Formula  Case  Theory  Result
transition state for conversion of GaF2I and HI into GaFI2 and HF by homogeneous vapor-phase protonolysis  singlet path  ωB97X-D3(BJ)  length of the breaking Ga–F bond 1.85 angstrom; Mayer bond order of the breaking Ga–F bond 0.71; length of the breaking H–I bond 1.73 angstrom; Mayer bond order of the breaking H–I bond 0.73; d(Ga–I) of the forming bond 2.70 angstrom; MBO(Ga···I) for the bond being formed 0.53
product-side complex on the gas-phase ligand-exchange pathway from Ga(C2H5)F2 + Zn(C2H5)2 to Ga(C2H5)2F + Zn(C2H5)F  singlet  ωB97X-D3(BJ)  d(Ga–F) for the bond broken by the reaction 1.95 angstrom; Mayer bond index of the Ga-F bond that the reaction cleaves 0.44; d(Zn–C) for the bond broken by the reaction 4.13 angstrom; Mayer bond index of the Zn-C bond that the reaction cleaves 0.00; distance between the Ga and C atoms that become bonded in the reaction 1.96 angstrom; Mayer bond order (MBO) of the Ga–C bond created during the reaction 1.03
the transition state of the gas-phase ligand exchange WF6 + Ga(CH3)3 → W(CH3)F5 + Ga(CH3)2F  singlet path  ωB97X-V  d(Ga–F) of the forming bond 2.15 angstrom; MBO(Ga···F) for the bond being formed 0.18
the gas-phase ligand exchange GaF3 + GeH4 → GaHF2 + GeH3F  -  ωB97X-D3(BJ)  d(Ga-F) for the reacting bond of reactant 1 1.73 angstrom; MBO(Ga–F) for the reacting bond in the first reactant 1.06; first reactant's Hirshfeld charge on gallium 0.83 e; length of the germanium–hydrogen bond that reacts in the second reactant 1.53 angstrom; MBO of the reacting Ge–H bond in reactant 2 0.96; Ge Hirshfeld charge (reactant 2) 0.24 e